According to ωB97M-V/SMD//B3LYP-D4, the second intermediate in the aqueous cleavage of the Si-Si bond of Si(OH)3-SiH3 (a cluster model of silicon) by OH⁻ (3 further explicit waters, etchant at 1 mol/L, associative path; at this point: with the bond broken and a new group on the center) has an intrinsic atomic orbital (IAO) charge on the Si center of 1.94 e and an IAO partial charge of the leaving silicon atom of -0.27 e. At the ωB97M-V/SMD//B3LYP-D4 level, the third transition state of the Si-Sn bond rupture mechanism in the wet etching of SiGeSn by aqueous HF2⁻ (cluster model Si(OH)3-SnH3) (3 further explicit waters, etchant at 1 mol/L, associative path; at this point: H transfer) shows an intrinsic atomic orbital (IAO) charge on the Si center of 1.99 e and an IAO partial charge of the leaving tin atom of 0.12 e. According to ωB97M-V/SMD//B3LYP-D4, the second transition state in the aqueous cleavage of the Si-Si bond of SiH2(OH)-Si(SiH3)3 (a cluster model of silicon) by water (3 further explicit waters, in pure water, direct path with no adduct; at this point: H transfer) has an intrinsic atomic orbital (IAO) charge on the Si center of 1.39 e and an IAO partial charge of the leaving silicon atom of -0.41 e. At the ωB97M-V/SMD//B3LYP-D4 level, the third transition state in the aqueous cleavage of the Si-Si bond of SiH-Si at a corner of a ten-atom cage cut from silicon and capped with H, as on a (111) face (a cluster model of silicon) by water (3 further explicit waters, in pure water, associative path; at this point: 2 H transfers) shows an intrinsic atomic orbital (IAO) charge on the Si center of 0.70 e and an IAO partial charge of the leaving silicon atom of -0.10 e. At the ωB97M-V/SMD//B3LYP-D4 level, the fourth transition state in the aqueous cleavage of the Si-O bond of SiF3-OSiF3 (a cluster model of SiO2) by HF with H3O⁺ (3 further explicit waters, etchant at 1 mol/L, its parts already together, associative path; at this point: Si-O breaks) shows an intrinsic atomic orbital (IAO) charge on the Si center of 2.10 e and an IAO partial charge of the leaving oxygen atom of -0.91 e. According to ωB97M-V/SMD//B3LYP-D4, the fourth transition state in the aqueous cleavage of the Si-Si bond of SiH2-SiH2 in the ring SiH2(SiH2)4 (a cluster model of amorphous silicon) by F⁻ (3 further explicit waters, etchant at 1 mol/L, associative path; at this point: H transfer) has an intrinsic atomic orbital (IAO) charge on the Si center of 0.89 e and an IAO partial charge of the leaving silicon atom of -0.13 e. At the ωB97M-V/SMD//B3LYP-D4 level, the fourth transition state in the aqueous cleavage of the Si-Sn bond of SiF3-SnH3 (a cluster model of SiGeSn) by HF (3 further explicit waters, etchant at 1 mol/L, associative path; at this point: H transfer) shows an intrinsic atomic orbital (IAO) charge on the Si center of 2.10 e and an IAO partial charge of the leaving tin atom of 0.12 e. At the ωB97M-V/SMD//B3LYP-D4 level, the second intermediate in the aqueous cleavage of the Si-Sn bond of SiH2(OH)-SnH3 (a cluster model of SiGeSn) by HF2⁻ (3 further explicit waters, etchant at 1 mol/L, direct path with no adduct; at this point: with the bond broken and a new group on the center) shows an intrinsic atomic orbital (IAO) charge on the Si center of 1.45 e and an IAO partial charge of the leaving tin atom of -0.19 e. According to ωB97M-V/SMD//B3LYP-D4, the third transition state in the aqueous oxidation of the Si-Sn bond of Si(OH)3-SnH3 (a cluster model of SiGeSn) by peracetic acid (3 further explicit waters, etchant at 1 mol/L, multistep oxidation; at this point: Sn-O forms and O-O breaks) has an intrinsic atomic orbital (IAO) charge on the Si center of 1.95 e and an IAO partial charge of the leaving tin atom of -0.07 e. According to ωB97M-V/SMD//B3LYP-D4, the third transition state in the aqueous cleavage of the Si-Si bond of SiH2(SiH3)-SiH3 (a cluster model of silicon) by HF2⁻ (3 further explicit waters, etchant at 1 mol/L, associative path; at this point: Si-F forms and H transfer) has an intrinsic atomic orbital (IAO) charge on the Si center of 0.91 e, an IAO partial charge of the leaving silicon atom of -0.28 e and a Wiberg bond order (WBO) of the forming silicon–fluorine bond of 0.14. At the ωB97M-V/SMD//B3LYP-D4 level, the transition state in the aqueous cleavage of the Si-Si bond of SiH(SiH3)2-SiH3 (a cluster model of silicon) by NH3 (3 further explicit waters, etchant at 1 mol/L, direct path with no adduct; at this point: Si-N forms, Si-Si breaks and H transfer) shows an intrinsic atomic orbital (IAO) charge on the Si center of 0.54 e, an IAO partial charge of the leaving silicon atom of -0.06 e and a Wiberg bond order (WBO) of the forming silicon–nitrogen bond of 0.74. According to ωB97M-V/SMD//B3LYP-D4, the third intermediate in the aqueous cleavage of the Si-Ge bond of SiH(GeH3)F-GeH3 (a cluster model of SiGe) by HF2⁻ (3 further explicit waters, etchant at 1 mol/L, associative path; at this point: with the bond broken and a new group on the center) has an intrinsic atomic orbital (IAO) charge on the Si center of 1.39 e and an IAO partial charge of the leaving germanium atom of -0.38 e. At the ωB97M-V/SMD//B3LYP-D4 level, the third transition state in the aqueous cleavage of the Si-Si bond of SiH2-SiH2 in the ring SiH2(SiH2)5 (a cluster model of amorphous silicon) by water (3 further explicit waters, in pure water, associative path; at this point: 2 H transfers) shows an intrinsic atomic orbital (IAO) charge on the Si center of 0.85 e and an IAO partial charge of the leaving silicon atom of -0.13 e. At the ωB97M-V/SMD//B3LYP-D4 level, the third transition state in the aqueous cleavage of the Si-Si bond of SiH2(OH)-SiH2BH3⁻ (a cluster model of boron-doped silicon) by OH⁻ (3 further explicit waters, etchant at 1 mol/L, associative path; at this point: H transfer) (remark: continuum solvation is poor at so high a charge) shows an intrinsic atomic orbital (IAO) charge on the Si center of 1.35 e and an IAO partial charge of the leaving silicon atom of -0.11 e. At the ωB97M-V/SMD//B3LYP-D4 level, the third transition state in the aqueous cleavage of the Si-Si bond of Si(OSiH3)2(SiH3)-SiH3 (a cluster model of silicon under its native oxide) by HF2⁻ (3 further explicit waters, etchant at 1 mol/L, associative path; at this point: 2 H transfers) shows an intrinsic atomic orbital (IAO) charge on the Si center of 1.57 e and an IAO partial charge of the leaving silicon atom of -0.17 e. According to ωB97M-V/SMD//B3LYP-D4, the fourth transition state in the aqueous cleavage of the Si-Ge bond of SiHF2-GeH3 (a cluster model of SiGe) by HF2⁻ (3 further explicit waters, etchant at 1 mol/L, associative path; at this point: H transfer) has an intrinsic atomic orbital (IAO) charge on the Si center of 1.80 e and an IAO partial charge of the leaving germanium atom of -0.26 e. According to ωB97M-V/SMD//B3LYP-D4, the third intermediate in the aqueous cleavage of the Si-Si bond of SiH2(SiH3)-SiH3 (a cluster model of silicon) by F⁻ (1 further explicit water, etchant at 1 mol/L, associative path; at this point: with the bond broken and a new group on the center) has an intrinsic atomic orbital (IAO) charge on the Si center of 0.89 e and an IAO partial charge of the leaving silicon atom of -0.29 e. At the ωB97M-V/SMD//B3LYP-D4 level, the intermediate in the aqueous cleavage of the Si-Ge bond of Si(GeH3)(OH)2-GeH3 (a cluster model of SiGe) by water (helped by F⁻) (3 further explicit waters, etchant at 1 mol/L, direct path with no adduct; at this point: with the bond broken and a new group on the center) shows an intrinsic atomic orbital (IAO) charge on the Si center of 1.55 e and an IAO partial charge of the leaving germanium atom of -0.34 e. At the ωB97M-V/SMD//B3LYP-D4 level, the second intermediate in the aqueous cleavage of the Si-Si bond of Si(SiH3)(OH)2-SiH3 (a cluster model of silicon) by F⁻ (3 further explicit waters, etchant at 1 mol/L, associative path; at this point: with the bond broken and a new group on the center) shows an intrinsic atomic orbital (IAO) charge on the Si center of 1.59 e, an IAO partial charge of the leaving silicon atom of -0.24 e and a Wiberg bond order of the new Si–F bond of 0.60. According to ωB97M-V/SMD//B3LYP-D4, the second intermediate in the aqueous cleavage of the Si-H bond of Si(BH3⁻)(SiH3)(OH)-H (a cluster model of silicon with boron) by OH⁻ (3 further explicit waters, etchant at 1 mol/L, associative path; at this point: with the bond broken and a new group on the center) (remark: continuum solvation is poor at so high a charge) has an intrinsic atomic orbital (IAO) charge on the Si center of 1.19 e and an IAO partial charge of the leaving hydrogen atom of -0.54 e. At the ωB97M-V/SMD//B3LYP-D4 level, the fourth transition state in the aqueous cleavage of the Si-Si bond of SiHF-Si on an edge of a ten-atom cage cut from silicon and capped with H, as on a (100) face (a cluster model of silicon) by F⁻ (3 further explicit waters, etchant at 1 mol/L, associative path; at this point: H transfer) shows an intrinsic atomic orbital (IAO) charge on the Si center of 1.33 e and an IAO partial charge of the leaving silicon atom of -0.22 e. At the ωB97M-V/SMD//B3LYP-D4 level, the third transition state in the aqueous cleavage of the Si-Si bond of SiH2(SiH3)-SiH3 (a cluster model of silicon) by water (helped by ethylenediamine) (3 further explicit waters, etchant at 1 mol/L, associative path; at this point: H transfer) shows an intrinsic atomic orbital (IAO) charge on the Si center of 0.86 e and an IAO partial charge of the leaving silicon atom of -0.32 e. According to ωB97M-V/SMD//B3LYP-D4, the second intermediate in the aqueous cleavage of the Si-H bond of Si(OH)3-H by OH⁻ (3 further explicit waters, etchant at 1 mol/L, associative path; at this point: with the bond broken and a new group on the center) has an intrinsic atomic orbital (IAO) charge on the Si center of 1.93 e and an IAO partial charge of the leaving hydrogen atom of -0.53 e. At the ωB97M-V/SMD//B3LYP-D4 level, the third transition state in the aqueous cleavage of the Si-As bond of Si(OH)3-AsH2 (a cluster model of arsenic-doped silicon) by OH⁻ (3 further explicit waters, etchant at 1 mol/L, associative path; at this point: H transfer) shows an intrinsic atomic orbital (IAO) charge on the Si center of 1.91 e and an IAO partial charge of the leaving arsenic atom of -0.41 e.